- first transition state in the aqueous cleavage of the Si-O bond of Si(OH)3-OH by acid hydrolysis with H3O⁺, 2 further explicit waters, etchant at 1 mol/L, associative path; at this point: Si-O forms: ωB97M-V/SMD//B3LYP-D4 WBI(Si–O_leaving) 0.53, charge of the central Si in Knizia's intrinsic atomic orbital scheme 1.93 e, IAO partial charge of the leaving oxygen atom -0.73 e, WBI of the forming Si–O bond 0.23
- S vacancy near the interface of an amorphous SiO2 layer on a MoS2 monolayer, in monolayer MoS2, 1.5 Å from interface 1, coordinated by 3 Mo: HSE06+D3(BJ) (remark: one site in one model; a broken-symmetry spin state; this method missed its lab check) (0/-1) charge transition level above the VBM of monolayer MoS2 1.45 eV, (0/-1) transition level below the conduction band minimum of monolayer MoS2 0.67 eV, thermodynamic charge-state transition energy (0/-1) measured from the valence band top of amorphous SiO2 4.15 eV, EC − Et (0/-1, a-SiO2) 3.33 eV
- OH on GaN(10-10) with every surface Ga bonded to one F and every surface N bonded to one H, intact molecule, surface coverage 1.01 nm^-2: rev-vdW-DF2//r2SCAN+rVV10 (remark: not checked against measurements; a bond of the surface opens) adsorption energy (negative if bound) -0.81 eV
- amorphous SiO2 with 4.1 OH per nm², reaction O-H* + O-Ti(C5H5)(NMe2)2* → (O)2Ti(C5H5)(NMe2)* + HNMe2 (later ligand exchange; following O-H* + TiCp(NMe2)3 → O-Ti(C5H5)(NMe2)2* + HNMe2; the grafted Ti is bonded to one O of the surface), 1.45 nm² cell: r2SCAN+rVV10 (remark: not checked against measurements; one patch of a glass that a learned potential made) E(separated products) − E(initial state) 0.06 eV, energy of reaction to the separated products at the best site found -0.03 eV, reaction energy to the adsorbed products, before desorption -0.43 eV, gaseous product desorption energy 0.49 eV
- gaseous CuCl(SMe2), name: chloro(dimethyl sulfide)copper: binary-encounter-Bethe (BEB) theory on G0W0 levels//ωB97X-D3(BJ) (remark: not checked against measurements) total EI cross section (10 eV) 0.207 Å², total EI cross section (12 eV) 1.01 Å², total EI cross section (15 eV) 2.51 Å², total EI cross section (20 eV) 5.53 Å², total EI cross section (30 eV) 10.3 Å², total EI cross section (50 eV) 14.8 Å²
- (2×1)-reconstructed Si0.5Ge0.5(100) surface with each dimer atom terminated by one hydrogen atom, etch step (*Ge)(*Si)SiF2 + HF(g) + H2O(g) → (*Ge)SiF3 + *SiH + H2O(g) (HF breaking the Si-Si back bond, with H2O as the proton's relay; once the site has reacted with 1 HF), at the Si whose 2.35 Å bond ruptures, initially bound to F at 1.60 and 1.61 Å, Si at 2.35 Å and Ge at 2.39 Å, lateral cell area 1.22 nm²: transition-state theory on HSE06-D3(BJ)//r2SCAN+rVV10 (remark: r2SCAN+rVV10 missed its lab check on barriers; a lower path may exist; one random arrangement of the alloy) log base 10 of the per-second reaction rate constant of the adsorbed species at 25 °C -11.0, log base 10 of the per-second reaction rate constant of the adsorbed species at 250 °C -1.7, log base 10 of the per-second reaction rate constant of the adsorbed species at 600 °C 3.1
- ordered In0.25Al0.75P in P-43m, #215, Ir substituting for Al, chemically ordered alloy: HSE (remark: spin-orbit coupling matters here, and is left out; less sure for a partly filled d or f shell; the host's gap may be too narrow) (1+/0) charge transition level above the VBM 0.81 eV, (1+/0) charge transition level below the CBM 1.59 eV, (0/1-) charge transition level above the VBM 1.61 eV, (0/1-) charge transition level below the CBM 0.80 eV
- vanadium on Zr's site in free-standing monolayer ZrNCl (β): r2SCAN+rVV10 equilibrium charge state at midgap 1 e
- TiO2 in the rutile structure with In on 1 of the Ti sites and Li on 1 of the interstitial sites in 16 formula units, lowest-energy configuration found, relaxed to zero stress, space group P1, parent rutile axes with a ≤ b: GGA-PBEsol (remark: the same calculation in r2SCAN+rVV10 missed its lab check; the rutile cell can't hold a distortion that may lower it; undoped rutile TiO2 comes out much too soft) frequency of the a-polarised soft phonon 54 cm^-1, b-axis soft-mode frequency 54 cm^-1, frequency of the soft mode polarized along c 70 cm^-1, fraction of the a-axis ionic permittivity due to the soft mode 0.25, soft-mode fraction of the ionic dielectric constant along b 0.30, soft-mode fraction of the ionic dielectric constant along c 0.13
- adsorbate-free Ta(110), S atom (bonded to H and C, and to 2 Ta of the surface) of intact adsorbed EtSH, at a coverage of 0.81/nm²: r2SCAN ΔSCF on r2SCAN+rVV10 geometries (remark: its lab check passed, but had no case like this; at best metastable, as a reacted form is lower) EB(S 2p3/2) (EF = 0, calibrated to one experimental line) 163.78 eV
- Si₂Ge≡Ge• centre near the SiO2/relaxed Si0.25Ge0.75(001) interface, 0.9 Å into the Si0.25Ge0.75 from interface 1, total charge 0, reaction: Ge-H + H2O → Ge-OH + H2: r2SCAN + harmonic transition-state theory (remark: one path at one site in one model; an end point may not be fully relaxed; the products have a lower arrangement; only H's modes are counted, with one too many at the saddle; no tunnelling; not checked against measurements) hydrogen/deuterium rate ratio of the back reaction at 125 °C 1.0, hydrogen/deuterium rate ratio of the back reaction at 400 °C 1.1
- polar orthorhombic (Pca21) ZrO2 with Nd on 6.25% of the cation sites and compensating vacancies on 1.56% of the O sites, (111) film, εxx = εyy = +2%, single SQS cell (Zr30Nd2O63), lowest unconstrained switching pathway found, 32 f.u. switched: r²SCAN (remark: not checked against measurements; the saddle is unconfirmed; its saddle is one of uniform reversal) barrier height for polarization switching 23.5 meV per formula unit
- oxidative attack of Br2 on the Al–N bond of the Al(OH)2(H2O)–NH2 cluster model of AlN in water, with 3 extra water molecules treated explicitly, 1 mol L⁻¹ etchant, oxidation via a multistep mechanism: ωB97M-V/SMD//B3LYP-D4 (remark: this method missed its lab check; includes the metal's uptake of water; the metal may hold too few waters) complexation free energy at 25 °C (reactant complex minus separated reactants) 22.3 kJ mol⁻¹, free energy of the N–Br bond-forming transition state TS1 relative to the isolated reactants at 25 °C 99.3 kJ mol⁻¹, relative free energy of intermediate 1 from the separated reactants, bond intact and no new group except water on the metal, 25 °C 32.4 kJ mol⁻¹, ΔG(Int2) relative to separated reactants at 25 °C, with intact bond and no new group except water on the metal following oxidant splitting 12.3 kJ mol⁻¹, ΔG of the product complex vs. separated reactants (25 °C) 11.4 kJ mol⁻¹
- SiH3(NMe2) adsorbed on AlN(0001), with OH on three in four of the top Al atoms and H2O on the rest, coverage 1.00 per nm², reacted: SiC2H10N (with H from the surface, unbound): RPBE-D3//r2SCAN+rVV10 (remark: not checked against measurements; the slab has an unscreened polarization field; the surface is metastable, as it has a lower form; other products may be lower) reactive adsorption energy from the gas (negative if exothermic) -0.54 eV
- V_O near the interface of orthorhombic Hf0.5Zr0.5O2 with its (100) face on amorphous Al2O3, interface 1, depth 5.1 Å into a-Al2O3, 3 aluminum neighbors: HSE (remark: one site in one model) integrated spin density in charge state 0 0.00 Bohr magnetons, shortest distance between Al atoms on opposite sides of the vacancy, charge state 0 2.52 Å
- gaseous Zn(acac)2, name: bis(acetylacetonato)zinc: binary-encounter-Bethe (BEB) theory on Hartree-Fock orbitals with an ωB97M-V threshold (remark: this method missed its lab check) peak total electron-impact ionisation cross-section 29.2 Å²
- reaction Mo(CH2CHCH2)Cp(CO)2* → MoCp(CO)2* + CH2CHCH2* on Mo(321) precovered with 1.8 CH2CHCH2 per nm², slab area 1.67 × 10⁻¹⁴ cm² per cell: harmonic transition-state theory on rev-vdW-DF2 (remark: this method missed its lab check on clean surfaces' barriers; the layer rearranges into a higher form than its reference, and a lower one may exist; an adsorbate's ring lies on the surface, and has nearly left its metal; the barrier may be far too high, as the path may not begin at the reactant's lowest pose; the search may have missed a lower arrangement of the layer; the saddle is mainly another motion than the bond's breaking; may be too fast, as any rise to the separated fragments isn't counted) log₁₀ of the forward rate constant kf (s⁻¹) at 200 °C 0.8, log₁₀ of the forward rate constant kf (s⁻¹) at 300 °C 3.0, log₁₀ of the forward rate constant kf (s⁻¹) at 400 °C 4.6
- non-crystalline In–Ga–Zn oxide with [In]:[Ga]:[Zn] = 2:1:3, Zn atom (bonded to 4 O; 3.99 Å from the defect) at an O vacancy holding one H (charge -1; as H on metal; the missing O was bonded to 2 In, 1 Ga and 1 Zn; nearest metals In at 2.0 Å, In at 2.2 Å, Zn at 2.5 Å, Ga at 3.0 Å and Zn at 3.1 Å): HSE06 on r2SCAN geometries (remark: such values missed their lab check; a learned potential made the glass; metals trap two of the electrons, and in HSE06 such forms are almost never as stable as charge +1) C_Q (e²qQ/h) of ⁶⁷Zn -15.5 MHz
- monoclinic HfO2 in P21/c, Ca on Hf's site next to S on O's site, charge -1, spin 1/2, on the O site with 3 Hf at a mean 2.08 Å, about C1 symmetry, nucleus: Ca with 6 O at 2.19 to 2.40 Å and 1 S at 2.90 Å, part of the defect, 2.9 Å from the atom with the most spin: PBEsol on HSE06 geometries (remark: this charge is never the stable one; the isotropic part lacks core polarization) ⁴³Ca Fermi-contact hyperfine constant -1.60 MHz, anisotropic ⁴³Ca hyperfine constant b (A∥ = a + 2b) -0.87 MHz
- bixbyite In2O3, vacancy–Si defect pair (V(O)–Si(In)), charge +3, C1 symmetry, local vibrational mode: the 3rd highest of 4, mainly a stretch of O-Si: HSE06 at r2SCAN's lattice (remark: its lab check passed, but had no case like this) harm. freq. 781 cm^-1
- ZrSi2 in Cmcm, #63: r²SCAN (remark: not checked against measurements) bulk ballistic G/A along [1-10] (T = 300 K) 0.226 ×10¹⁵ S/m²
- interfacial diffusion of Zn at the Cu(111)/Ru(0001) coincidence interface, 13:12 interface supercell, azimuthal rotation 16.1°, misfit strain of -2.7% and -2.7% taken up by Ru: RPBE (remark: the same calculation in r2SCAN missed its lab check; an idealized interface) segregation energy, E_seg, with respect to the most stable bulk site in Cu (negative for attraction) -0.14 eV
- non-crystalline In–Ga–Zn oxide with [In]:[Ga]:[Zn] = 1:1:2, Zn atom (bonded to 4 O; 3.30 Å from the defect) at an O vacancy holding two H (charge 0; as two H on metals; the missing O was bonded to 1 Ga and 2 Zn; nearest metals Ga at 1.9 Å, Zn at 1.9 Å, Zn at 2.1 Å, Zn at 3.1 Å and Ga at 3.3 Å): LAK on r2SCAN geometries (remark: such values missed their lab check; a learned potential made the glass; the sign means little, as η is near 1) C_Q (e²qQ/h) of ⁶⁷Zn 12.2 MHz
- non-crystalline In–Ga–Zn oxide with [In]:[Ga]:[Zn] = 1:1:4, Zn atom (bonded to 4 O at 1.94 to 2.02 Å) (the lower in coupling of 2 such), undefected host, quenched structure no. 6: r2SCAN with semicore states (remark: such values missed their lab check; a learned potential made the glass; the sign means little, as η is near 1) C_Q (e²qQ/h) of ⁶⁷Zn 12.4 MHz
- 0.25 ML O(hcp)/Ru(0001)-(2×2), C atom (bonded to O and Cr, and to 3 Ru of the surface; one of 3 alike) of intact adsorbed Cr(CO)6, at a coverage of 0.99/nm²: r2SCAN ΔSCF on r2SCAN+rVV10 geometries (remark: not checked against measurements; at best metastable, as a reacted form is lower) C 1s BE shift (adsorbate-free surface WF added, ref. C bound to O and Cr in Cr(CO)6 gas) -2.98 eV, initial-state part of the C 1s shift (relative to C bonded to O and Cr in gaseous Cr(CO)6, after adding the adsorbate-free surface's work function) 0.27 eV, final-state (screening) part of the C 1s shift (relative to C bonded to O and Cr in gaseous Cr(CO)6, after adding the adsorbate-free surface's work function) -3.25 eV
- monoclinic ZrO2 in P21/c, Hf on Zr's site next to Ti on Zr's site, charge -1, spin 1/2, about C1 symmetry, nucleus: O with 2 Zr at 2.04 to 2.06 Å and 1 Ti at 2.06 Å, 2.06 Å from the atom with the most spin: r2SCAN on HSE06 geometries electric quadrupole interaction constant eQV_zz/h of O-17 -0.55 MHz, N↑ − N↓ in the atom's Voronoi cell -0.003 electrons
- amorphous InGaO_x (In/Ga = 1/2), Ga atom (bonded to 4 O; 3.80 Å from the defect) at an O vacancy holding two H (charge +2; as one H on metal and a hydroxyl; the missing O was bonded to 1 In and 2 Ga; nearest metals Ga at 1.9 Å, In at 2.2 Å, Ga at 2.5 Å, Ga at 2.8 Å and Ga at 3.6 Å): HSE06 on r2SCAN geometries (remark: such values missed their lab check; a learned potential made the glass) C_Q (e²qQ/h) of ⁷¹Ga 21.5 MHz
- a-InGaZnO4 (6.9 OH/nm²), band of the O-H stretch of hydrogen-bonded OH bonded to Ga (one mode per cell) at the reacting site after the step O-SnMe3* + H2O → O-SnMe2(OH)* + CH4 (earlier: SnMe4 binds at O-H and loses Me as CH4), computational cell 1.2 nm² in area: r2SCAN+rVV10 (remark: such values missed their lab check in r2SCAN+rVV10; one small patch, and a learned potential made the glass; the product may have lower forms; rough for a hydrogen-bonded group) ν_anh (Morse estimate) 3258 cm^-1
- amorphous InGaO_x (In/Ga = 3/1), O atom (of a hydroxyl; neighbours Ga at 1.94 Å (which has 4 O), In at 2.29 Å (5 O), In at 2.35 Å (6 O); H at 0.978 Å; 0.98 Å from the defect) at interstitial H (charge +1; as a hydroxyl; nearest metals Ga at 2.4 Å, In at 2.6 Å, In at 2.7 Å, In at 3.4 Å and In at 3.6 Å), broadening = 1 eV, energy calibrated to expt. ZnO peak: LAK with a full core hole on r2SCAN geometries (remark: not checked against measurements; a learned potential made the glass) O K-edge XANES peak height (absolute cross section, peak 1 of 3) 1.91 Mb, O K-edge absorption cross section at the 2nd of 3 peaks 0.82 Mb, O K-edge XANES intensity at the top of peak 3 of 3 (as a cross section) 0.43 Mb
- the gas-phase dissociative ionization e⁻ + GeMe3(SMe) → GeMe3 + SMe⁺ (rearranged) + 2 e⁻: CCSD(T)//ωB97X-D3(BJ) (remark: not checked against measurements) thermodynamic threshold (T = 0 K) 11.31 eV
- NbN in P-6m2, #187, vacancy-mediated migration of Ge, substitutional on the N site, paired with V_N: optB86b-vdW on r2SCAN geometries (remark: not checked against measurements; a structure wasn't relaxed in its final electronic state) solute–vacancy binding enthalpy at 0 K (positive when the pair is bound) 0.34 eV
- MoP in P-6m2, #187, vacancy-mediated migration of Ti, substitutional on the Mo site, paired with V_Mo: PBEsol on r2SCAN geometries (remark: not checked against measurements; a structure wasn't relaxed in its final electronic state) solute–vacancy binding enthalpy at 0 K (positive when the pair is bound) 0.02 eV